Calculated properties

crystal	symmetry	system	functional	result
Co3In2IrTi2	#129	double counting: fixed, bands: r2scan, kelvin: 600	r2SCAN+DMFT at 600 K with a fixed double counting, paramagnetic	DMFT bandgap E_g in the PM phase 0.0 eV; largest long-lived local moment along one axis in paramagnetic DMFT 0.51 μB; largest equal-time local moment along one axis in DMFT 1.56 μB
AsBO6Si	#1	-	r2SCAN+rVV10	G 56 GPa; Young's modulus E 133 GPa
M-NbO4Y	-	-	r²SCAN	G 63 GPa; Young's modulus E 166 GPa
BaZn2S3	Cmc21	-	r²SCAN	ρ 4.10 g/cm³; energy relative to competing phases 63 meV per atom; cohesive energy 3.72 eV atom⁻¹